## hydroxylated monoclinic HfO2(-111) surface with 2.3 terminal and 2.3 bridging OH groups per nm², reaction Hf(NEtMe)4 → Hf(NEtMe)3* + NEtMe* (with further changes of bonds; Hf(NEtMe)4 = tetrakis(ethylmethylamido)hafnium), supercell area 1.31 nm², p_gas = 10 Pa
transition-state theory on ωB97M-V//r²SCAN+rVV10 results
remark: r2SCAN+rVV10 missed its lab check on sticking probabilities; crowded by its periodic images; other bonds change too; the product can fall back, so it assumes a further step that takes 1 s; with estimated vibrations
common logarithm of the net per-site reaction rate in s⁻¹ at 150 °C, competition from other reactions ignored: 3.5
common logarithm of the net per-site reaction rate in s⁻¹ at 250 °C, competition from other reactions ignored: 4.0
common logarithm of the net per-site reaction rate in s⁻¹ at 350 °C, competition from other reactions ignored: 3.9
common logarithm of the net per-site reaction rate in s⁻¹ at 450 °C, competition from other reactions ignored: 1.0